First-principles data

| Compound | Space group | System | Theory | Remark | Result |
|---|---|---|---|---|---|
| monoclinic ZrO2 | P21/c | N on O's site next to Ta on Zr's site, charge -1, spin 1/2, on the O site with 4 Zr at a mean 2.21 Å, about C1 symmetry, nucleus: Zr with 6 O at 2.08 to 2.29 Å and 1 N at 2.12 Å, 3.93 Å from the atom with the most spin | r2SCAN on HSE06 geometries | hardly checked against measurements for such a metal; the isotropic part lacks core polarization; in a test radical the isotropic part was over 25% off the all-electron value | Zr-91 spin-dipolar hyperfine constant A_dip (A∥ = A_iso + 2A_dip) -1.09 MHz |
| the reactant complex of the gas-phase insertion TaCl5 + GeH2 → Ta(GeH2Cl)Cl4 | - | singlet | PBE0-D3(BJ)//ωB97X-D3(BJ) | not checked against measurements | 298 K enthalpy referenced to the isolated reactants -112.9 kJ/mol |
| amorphous ternary oxide containing gallium and zinc in a mole ratio of 5 to 1 | - | Ga atom (with a share of the trapped electrons; neighbours O at 1.90, 1.93 and 1.95 Å; nearest metal Ga at 2.41 Å; 3.92 Å from the defect) at interstitial H (charge -1; as a hydroxyl; nearest metals Zn at 2.5 Å, Ga at 2.5 Å, Ga at 2.6 Å, Ga at 2.6 Å and Ga at 2.8 Å) | LAK on r2SCAN geometries | such values missed their lab check; a learned potential made the glass; metals trap two of the electrons | ⁷¹Ga quadrupolar coupling constant C_Q -30.2 MHz; η (EFG) 0.26 |
| Mg-doped AlP (F-43m, 3.8×10²⁰ cm⁻³, 1.56% of Al sites substituted) | - | periodic array of neutral dopants, at the undoped r2SCAN lattice, no spin-orbit coupling | HSE06 on r2SCAN geometries | not checked against measurements; its carriers are neither clearly free nor bound | band velocity ratio to the undoped crystal, valence band, unfolded from the dopant superlattice, at the one-hole-per-dopant level 0.86; spectral weight retained by the unfolded valence band at the level one hole per dopant would reach 76 %; fraction of valence-band states on Mg at the Fermi energy set by one hole per dopant 1.1 %; share of the band on the replaced atom before doping, valence band, at the level that one hole per dopant would reach 0.3 % |
| hydroxylated m-HfO2(-111) surface with terminal OH, bridging OH and H2O coverages of 2.3, 2.3 and 2.3 nm⁻² | - | surface O atom (bonded to H and 3 Hf; donating an H bond to O; 1.4 Å below the adsorbate-free surface's top heavy atom) beside reacted hexafluoroacetylacetone (enol) (split into C5HF6O2 (on Hf) and H (on O)), coverage 0.76 per nm² | r2SCAN ΔSCF on r2SCAN+rVV10 geometries | its lab check passed, but had no case like this; other products may be lower | O 1s binding energy (referenced to the vacuum level of the adsorbate-free surface, calibrated to one measured line) 536.36 eV; ΔBE(O 1s) vs. the substrate peak 1.62 eV; initial-state component of the O 1s binding energy shift with respect to the substrate line 0.96 eV; final-state (screening) contribution to the O 1s binding energy shift from the substrate line 0.66 eV |
| the reaction Al(Me-amd)(CH3)2* → Al(Me-amd)(CH3)* + CH3* on Al/Cu-terminated η2-CuAl(001) (axes b < c < a) | - | Me-amd: N,N'-dimethylacetamidinate | r2SCAN+rVV10//rev-vdW-DF2 | this method puts whole depositions too far uphill | surface reaction energy ΔE, each adsorbate in its own cell -0.77 eV |
| zinc-blende GaAs | F-43m | Nb on Ga's site, charge +1, 1 unpaired electron, no free-carrier scattering, 1e20 defects/cm³ | HSE06 (partly with r2SCAN force constants) + T-matrix and Boltzmann transport | the same calculation in r2SCAN missed its lab check on dopants that give free carriers; the defect's scattering is probably a little low; leaves out scattering by the defect's spin or reorientation; from a small supercell, whose images affect the defect strongly | kL (T = 300 K, boundary scattering length 20 nm) 5.63 W/(m K); kL (T = 300 K, boundary scattering length 100 nm) 11.1 W/(m K); kL (T = 300 K, boundary scattering length 1000 nm) 19.2 W/(m K) |
| alpha-quartz SiO2 | P3221 | S on O's site next to Zr on Si's site, net spin 0 μB at charge +2 and 1 μB at charge +1, in a metastable form at charge +1 | HISS | it has rearranged away from the named sites; a lower electronic state was found; the carrier changes its orbital on the way; one vibration describes it poorly; from an extrapolated curve; such barriers missed their lab check, and real ones can be far lower | classical electron-capture energy barrier from the crossing of the configuration-coordinate curves, initial charge +2 1.18 eV |
| amorphous In-Ga-Zn-O (In:Ga:Zn = 1:4:1) | - | O atom (neighbours Ga at 1.80 Å (which has 4 O), Zn at 1.89 Å (4 O), Zn at 1.95 Å (3 O); 2.41 Å from the defect) at an O vacancy holding one H (charge +1; as H on metal; the missing O was bonded to 1 In, 1 Ga and 1 Zn; nearest metals Ga at 2.1 Å, Zn at 2.1 Å, In at 2.7 Å, Ga at 2.7 Å and Zn at 3.1 Å) | LAK ΔSCF on r2SCAN geometries | not checked against measurements; a learned potential made the glass; without the cell's charged background, about 0.2 eV higher per unit of positive charge | O 1s BE shift vs. mean O BE of the defect-free film -0.47 eV |
| amorphous ternary oxide containing indium and zinc in a mole ratio of 2 to 1 | - | O atom (bonded to 4 In at 2.13 to 2.41 Å) (the lower in coupling of 2 such), defect-free, quenched sample 7 | r2SCAN with semicore states | such values missed their lab check; a learned potential made the glass | oxygen-17 quadrupolar coupling C_Q 1.14 MHz |
| zinc-blende CdTe | F-43m | As on Te's site next to P on Te's site, charge +2, C1 symmetry, local vibrational mode: the highest of 5 found about its light atoms, mainly a stretch of As-P | r²SCAN | the defect has a further local mode, which wasn't calculated | ν_harm 328 cm^-1; harmonic vibrational frequency (64-site supercell, single k-point) 328 cm^-1 |
| amorphous Ga-Zn oxide (Ga:Zn = 1:1) | - | O atom (bonded to 1 Ga and 2 Zn; 3.28 Å from the defect) at an O vacancy holding one H (charge +1; as H on metal; the missing O was bonded to 1 Ga and 3 Zn; nearest metals Zn at 1.7 Å, Zn at 2.0 Å, Ga at 2.1 Å, Zn at 2.9 Å and Ga at 3.4 Å) | r²SCAN | such values missed their lab check; a learned potential made the glass | oxygen-17 quadrupolar coupling C_Q 4.44 MHz; η (EFG) 0.64 |